Compound  Space group  System  Method  Remark  Result
monoclinic YAl₃N₄ (yttrium aluminum nitride)  Cm  Cr_Y defect, alloy with an ordered atomic arrangement  r2SCAN with HSE06 band edges  a charge may not be stable; the carriers may be the host's own; this method missed its lab check  upper limit of the stable charge-state range 3 e
ferroelectric lithium metatantalate  R3c  Si_Li defect  DD-RSH-CAM  a further charge may be stable  upper limit of the stable charge-state range 3 e; lowest stable net charge 0.00 e
aluminium nitride  -  Naᵢ defect  r2SCAN with HSE06 band edges  a lower state may be missing; a further charge may be stable  upper limit of the stable charge-state range 1 e; lowest stable net charge 0.00 e
orthorhombic hafnium dioxide  Pca2₁  Gd_Hf defect  DD-RSH-CAM  a further charge may be stable; this method missed its lab check  upper limit of the stable charge-state range 1 e; lowest stable net charge -1 e
beta-carborundum  -  Nb_C defect  r2SCAN with HSE06 band edges  a further charge may be stable  upper limit of the stable charge-state range 3 e; lowest stable net charge 0.00 e
wurtzite GaN  P63mc  interstitial K  DFT-HSE06  a lower state may be missing; this method missed its lab check  upper limit of the stable charge-state range 1 e; lowest stable net charge 0.00 e
h-boron nitride  P6₃/mmc  Ge_B defect  DD-RSH-CAM  this method missed its lab check  upper limit of the stable charge-state range 1 e; lowest stable net charge -1 e
tetragonal barium titanium oxide  P4mm  Al_Ti defect  r2SCAN with HSE06 band edges  the perfect host is probably unstable at 0 K; this method missed its lab check  upper limit of the stable charge-state range 1 e; lowest stable net charge -1 e
rhombohedral dibismuth tritelluride  -  Cuᵢ defect  r2SCAN+rVV10 with HSE06 band edges  a lower state may be missing; this method missed its lab check  upper limit of the stable charge-state range 1 e; lowest stable net charge 0.00 e
monoclinic gallia  -  Bi_Ga defect, 4i Wyckoff site, 6 O neighbours, mean distance 2.00 Å  r2SCAN with HSE06 band edges  a further charge may be stable  upper limit of the stable charge-state range 2 e; lowest stable net charge 0.00 e
zinc-blende AlAs  F-43m  interstitial Mg  r2SCAN with HSE06 band edges  a further charge may be stable; a lower state may be missing  upper limit of the stable charge-state range 2 e
HfZrO4  P21  Gd on Zr's site, an ordered alloy  DD-RSH-CAM  this method missed its lab check  upper limit of the stable charge-state range 1 e; lowest stable net charge -1 e
zinc-blende GeSi  F-43m  Ga on Si's site  r2SCAN with HSE06 band edges  this method missed its lab check  upper limit of the stable charge-state range 0.00 e; lowest stable net charge -1 e
rutile GeO2  P42/mnm  B on O's site  DD-RSH-CAM  -  upper limit of the stable charge-state range 5 e; lowest stable net charge -1 e
rhombohedral IGZO  R3m  Ge_Ga defect  DD-RSH-CAM  a further charge may be stable; this method missed its lab check  upper limit of the stable charge-state range 1 e; lowest stable net charge 0.00 e
monoclinic zirconium oxide  P2₁/c  S_O defect, at the 4e position, surrounded by 3 zirconium and 1 oxygen atoms averaging 2.21 Å away  DD-RSH-CAM  a further charge may be stable  upper limit of the stable charge-state range 6 e; lowest stable net charge -2 e
alpha-quartz silicon(IV) oxide  P3₂21  Cu_Si defect  r2SCAN with HSE06 band edges  the carriers may be the host's own; a charge may not be stable; this method missed its lab check  upper limit of the stable charge-state range 1 e
ceria (CeO2)  Fm-3m  Na on Ce's site  DFT-HSE06  -  upper limit of the stable charge-state range 1 e; lowest stable net charge -3 e
GaAl7N8  Cm  W on Ga's site, an ordered alloy  DD-RSH-CAM  a further charge may be stable  upper limit of the stable charge-state range 3 e; lowest stable net charge -2 e
indium monophosphide  -  Ba_In defect  r2SCAN+rVV10 with HSE06 band edges  this method missed its lab check  upper limit of the stable charge-state range 1 e; lowest stable net charge -1 e
zinc-blende GaAs  F-43m  interstitial B  DFT-HSE06  a lower state may be missing; a further charge may be stable; this method missed its lab check  upper limit of the stable charge-state range 1 e; lowest stable net charge -1 e
zinc blende aluminum monophosphide  -  Cl_P defect  r2SCAN with HSE06 band edges  -  upper limit of the stable charge-state range 2 e; lowest stable net charge 0.00 e
mixed Mo/S divacancy in a suspended 2H-MoS₂ monolayer  -  -  DFT-HSE06  -  largest stable q (signed) 1 e; lower end of the range of stable charges -1 e
cubic diamond (carbon)  -  Arᵢ defect  DFT-HSE06  the carriers may be the host's own; a lower state may be missing; this method missed its lab check  upper limit of the stable charge-state range 2 e; lowest stable net charge 0.00 e
Ge4Se3S  P-1  interstitial As, an ordered alloy  DD-RSH-CAM  a lower state may be missing; a charge may not be stable; a further charge may be stable; this method missed its lab check  upper limit of the stable charge-state range 3 e
tetragonal ordered Ge₀.₂₅Si₀.₇₅  P4̄m2  Ni_Si defect, ordered alloy, 1c site with 4 Si nearest neighbors at an average distance of 2.36 Å  DFT-HSE06  a further charge may be stable; this method missed its lab check  upper limit of the stable charge-state range 0.00 e; lowest stable net charge -1 e
Ta3N5  Cmcm  interstitial Cu  r2SCAN with HSE06 band edges  a lower state may be missing; a further charge may be stable  upper limit of the stable charge-state range 3 e; lowest stable net charge 0.00 e
InAl7N8  Cm  Sn on Al's site, an ordered alloy, on the 2a site with 4 N neighbours at a mean 1.91 Å  DD-RSH-CAM  a lower state may be missing; a further charge may be stable; this method missed its lab check  upper limit of the stable charge-state range 1 e; lowest stable net charge -1 e
ferroelectric lithium metaniobate  -  F_O defect  r2SCAN with HSE06 band edges  a further charge may be stable; this method missed its lab check  upper limit of the stable charge-state range 1 e; lowest stable net charge 0.00 e
hexagonal lanthanum(III) oxide  P3̄m1  Cuᵢ defect  r2SCAN with HSE06 band edges  a further charge may be stable; a lower state may be missing  upper limit of the stable charge-state range 3 e; lowest stable net charge -1 e
greenockite (cadmium(II) sulfide)  -  Mo_Cd defect  DD-RSH-CAM  -  upper limit of the stable charge-state range 2 e; lowest stable net charge 0.00 e
beta-trisilicon tetranitride  -  Ca_Si defect  r2SCAN with HSE06 band edges  a further charge may be stable  upper limit of the stable charge-state range 0.00 e; lowest stable net charge -2 e